First-principles data

r2SCAN meta-GGA gives Y3ScMg12 (P4/mmm, #123) an absorptive part of the interband relative permittivity at 3 eV of 11 and an absorptive part of the interband relative permittivity at 5 eV of 4.6. r2SCAN meta-GGA gives Ni2ZnGe2 (P-3m1, #164) an absorptive part of the interband relative permittivity at 3 eV of 11 and an absorptive part of the interband relative permittivity at 5 eV of 15.